PET-OMat-S (machine-learned potential) run on MgRhGe3 (space group I4mm) finished: bulk modulus = 82 GPa
DFT-PBE run on GeSi7C8 (space group P3m1) (remark: doubtful: it includes the strain energy of another functional's geometry) finished: formation energy = -0.1 eV per atom
DFT-r2SCAN run on Ga5Al3Se8 (space group P3m1), +1% isotropic strain within the (0001) plane finished: theoretical band gap = 1.2 eV
PBE+D3 run on CdI2-type SnSe2, uniaxial [11-20] strain of +1% finished: lowest optical phonon at the zone centre (negative if imaginary) = 119.7 cm⁻¹
PET-OMAD-S (machine-learned potential) run on Hg2STe (space group P3m1) finished: volume = 30 Å³ per atom
DFT-PBE run on BaTi2HfO6 (space group R3) (remark: doubtful) finished: formation energy = -3.0 eV per atom
DFT (LDA) run on InBP2 (space group P-4m2) (remark: without LO-TO splitting) finished: highest zone-center phonon frequency = 651 cm⁻¹
PET-OMat-S (machine-learned potential) run on Al6N5P (space group P3m1) finished: lowest optical phonon at the zone centre (negative if imaginary) = 90.67 cm⁻¹
DFT-PBE run on BaNiS2 (space group P4/nmm), uniaxial [001] strain of +2% finished: theoretical band gap = 0.0 eV
MACE-MPA-0 (machine-learned potential) run on MnCoSb2As2 (space group Pm) finished: bulk modulus = 65 GPa
DFT (LDA) run on MgSnN2 (space group P3m1), external pressure of 10 GPa finished: volume = 13 Å³ per atom
DFT-r2SCAN run on Hf2ZrSiO8 (space group Amm2), in the unit cell of Hf2ZrTiO8 finished: theoretical smallest direct gap = 3.947 eV
PBE0@PBE run on Zn4SSe3 (space group P3m1) finished: theoretical smallest direct gap = 3.194 eV
PET-MAD-S 1.6+D3(BJ) (machine-learned potential) run on BN, nanosheet finished: mean in-plane Young's modulus of the sheet = 247.7 N/m
GFN1-xTB (tight binding) run on Sn2Si3 (space group Imm2) finished: volume = 26 Å³ per atom
SevenNet-l3i5 (machine-learned potential) run on Ni4MgSi (space group P-6m2) finished: formation energy = -0.3 eV per atom